DFT results

formula; space group; system; method; result
Heusler TaCo₂Ga; -; biaxial ε∥ = -1.2%, (001) plane; PBEsol+SOC; "DOS within ~0.2 eV of EF 0.506 states/eV per atom; largest local magnetic moment (spin contribution) 0.941 μB; maximum on-site orbital magnetic moment (absolute value) 0.055 μB"
W₂IrRu; I4/mmm, #139; -; MS-B86bl; "DOS within ~0.2 eV of EF 0.737 states/eV per atom; Fermi velocity averaged over the Fermi surface 6.131 10⁵ m/s"